First-principles data

Crystal	Symmetry	Method	Remark	Enthalpy of mixing ΔH_mix from the P21/c end members Pt5Se4 and Pt5S4 [meV per atom]
Pt5Se2S2	Pc	GFN1-xTB (tight binding)	doubtful: it includes the strain energy of another functional's geometry	-3.580
ordered Pt5Se0.5S3.5	P1	DFT-HSE06	doubtful: it includes the strain energy of another functional's geometry	3.596